compound, symmetry, case, method, remark, result
"NH2- and NH-covered beta-phase Si3N4(0001) (6.0 and 6.0 per nm², respectively)", -, "C atom (in C7H9Ru; bonded to 2 H and 2 C) of the adsorbed product of the step N-H* + Ru(EtCp)2 → N-Ru(EtCp)* + EtCpH, surface coverage 0.67 nm⁻²", HSE06 ΔSCF on r2SCAN+rVV10 geometries, "its lab check passed, but had no case like this; the product may have lower forms", "core-level C 1s binding energy (from the vacuum level of the adsorbate-free surface, calibrated to one measured line) 289.45 eV"
Si–N bond cleavage by F⁻ in the silicon nitride cluster model Si(OH)3-NHSiH3 in aqueous solution, -, "1 further explicit water, etchant at 1 mol/L, associative path", PBE0-D3(BJ)/SMD//B3LYP-D4, "this method missed its lab check; with so few waters the separated reactants lie too high, so the etchant seems too reactive; ωB97M-V's Si-N barriers are far below those from measured etch rates", "Gibbs energy barrier at 25 °C (largest rise from the reactants or any minimum reached first) 52.1 kJ/mol; log10 of the Eyring rate per bond in s⁻¹ (25 °C, 1 mol/L of etchant) 3.7"
an extra Cu atom in amorphous ZrSiO4, -, "charge +1, mean over cells' lowest sites", r²SCAN, a learned potential made the glass, Bader charge of Cu 0.73 e; net spin moment 0 μB
gaseous EtCpH, -, name: 1-ethylcyclopentadiene, ωB97M-V//ωB97X-D3(BJ), -, change in the cation's energy on relaxing from the neutral's geometry -0.21 eV
rhombohedral BaTiO3, R3m, "Al on Ba's site, in the growth that favours it most, with chemical potentials relative to the elements of -1.62 eV for Al and -2.32 eV for Ba", r2SCAN with HSE06 band edges, not checked against measurements, formation energy with Fermi level at valence band top (charge +1) -0.63 eV; formation energy with Fermi level in mid gap 1.35 eV
gas-phase ion-pair formation e⁻ + Si(nPr)F3 → SiF3⁻ + nPr⁺ (rearranged) + e⁻, -, -, PBE0-D3(BJ)//ωB97X-D3(BJ), not checked against measurements, thermochemical threshold energy at 0 K 8.95 eV
OH-terminated amorphous HfO2 (6.7 OH nm⁻²), -, "reaction O-H* + Ru(EtCp)2 → O-Ru(EtCp)* + EtCpH (Ru(EtCp)2 = bis(ethylcyclopentadienyl)ruthenium) at a full inhibitor layer of trimethoxy(propyl)silane (bound by Si(nPr)(OMe)3 + H* → SiC5H13O2* + CH4O; 2.5 per nm²), 1.19 nm² supercell", r2SCAN+rVV10, "not checked against measurements; from a constrained structure, not a true saddle; one patch of a glass that a learned potential made", "transition-state energy (relative to the separated reactants) 3.93 eV; activation barrier (from the adsorbed state) 4.68 eV; shift of the transition-state energy by the inhibitor (inhibited less uninhibited surface, each at its best site) 3.25 eV"
hexagonal GaN, -, vanadium-for-gallium substitution, HSE06, this method missed its lab check on levels, zero phonon line (hole capture at charge 0) 1.71 eV; relaxation energy (hole capture at charge 0) 0.66 eV; mean phonon energy (hole capture at charge 0) 80 meV; lower bound on the Huang Rhys factor (hole capture at charge 0) 8.3; classical barrier to nonradiative capture (hole capture at charge 0) 0.42 eV; emission peak if radiative (hole capture at charge 0) 1.05 eV
gas-phase ion-pair formation e⁻ + TeH(OSiMe3) → TeH⁻ + OSiMe3⁺ (rearranged) + e⁻, -, -, B2GP-PLYP-D3(BJ)//ωB97X-D3(BJ), not checked against measurements, thermochemical threshold energy at 0 K 6.66 eV
TiAlN2, I41/amd, "O trapped at a vacancy of Al, O next to 2 Al and 3 Ti and 1 N, host N displaced off the lattice sites", RPBE on rescaled r2SCAN geometries, "not checked against measurements; a site further from the vacancy may bind it more; the lone vacancy reconstructs, with one Ti atom moved from its own site to a site of Al", "binding energy of interstitial O to the vacancy (positive if they attract, without zero-point energy) -0.23 eV; binding energy of interstitial O to the vacancy (positive if they attract, with zero-point energy from r2SCAN) -0.23 eV"
OH-terminated amorphous SiO2 (4.1 OH nm⁻²), -, "reaction [C6H4N3]* + Ru(EtCp)2 → EtCp* + [C6H4N3]Ru(EtCp) (Ru(EtCp)2 = bis(ethylcyclopentadienyl)ruthenium) at a full inhibitor layer of benzotriazole (bound by benzotriazole + OH* → C6H4N3* + H2O; 2.1 per nm²), less one molecule per cell,, 1.45 nm² supercell", r2SCAN+rVV10, not checked against measurements; one patch of a glass that a learned potential made; the reference layer relaxed to a lower form; the separated products may be too high; the slab has a lower form, reaction energy (from the separated reactants to the separated products) 2.76 eV
silicon (100)-(2×1) with a single hydrogen on each dimer atom, -, "etch step (*Si)2(*SiH)SiF + HF(g) + HF(g) → (*Si)(*SiH)SiF2 + *SiH + HF(g) (HF breaking the Si-Si back bond, with a second HF as the proton's relay), 1.18 nm² surface cell", transition-state theory on ωB97M-V//r2SCAN+rVV10, r2SCAN+rVV10 missed its lab check on barriers, "log10 of the rate constant of crossing the barrier in s⁻¹ (from the adsorbed state, 25 °C) -10.6; log10 of the rate constant of crossing the barrier in s⁻¹ (from the adsorbed state, 250 °C) -0.8; log10 of the rate constant of crossing the barrier in s⁻¹ (from the adsorbed state, 600 °C) 4.3"